## As₂BeK₂Rb₂ (space group R3̄m, no. 166)
PBEsol results
hole mass (harmonic mean over directions): 1.645 m_e
shear modulus (Hill average): 6.39 GPa
Young's modulus (Hill average): 16.95 GPa
elastic constant C11: 28.50 GPa
elastic constant C12: 10.25 GPa
elastic constant C13: 7.63 GPa

## CdMgSeTe (space group I2₁2₁2₁, no. 24)
r²SCAN results
hole mass (harmonic mean over directions): 0.386 m_e

## BeS₄Zn₃ (space group P4̄m2, no. 115)
r2SCAN+D4 results
hole mass (harmonic mean over directions): 0.447 m_e

## As₂CuSc₃Te₂ (space group P4̄m2, no. 115)
optB88-vdW results
hole mass (harmonic mean over directions): 0.875 m_e

## As₃Ba₃N₈O₆P₃ (space group P1, no. 1)
LDA results
hole mass (harmonic mean over directions): 1.725 m_e

## CdOSrTe (space group P6₃mc, no. 186)
r²SCAN results
hole mass (harmonic mean over directions): 0.355 m_e

## Ga₃InO₈Zn₂ (space group R3̄m, no. 166)
r2SCAN+D3(BJ)-ATM results
remark: doubtful
hole mass (harmonic mean over directions): 2.745 m_e

## GePtO4 (space group I41md)
vdW-DF-C09 results
hole mass (harmonic mean over directions): 1.772 m_e

## F₆HfSr (space group Fm3̄m, no. 225)
r²SCAN results
remark: doubtful
hole mass (harmonic mean over directions): 6.219 m_e

## Mg₃Se₄Te₂Zn₃ (space group P3m1, no. 156)
PBEsol results
hole mass (harmonic mean over directions): 0.288 m_e

## Cd₂O₆SbY (space group R3, no. 146)
r²SCAN results
hole mass (harmonic mean over directions): 2.934 m_e

## NSSb (space group P2₁/c, no. 14)
rVV10 results
hole mass (harmonic mean over directions): 0.843 m_e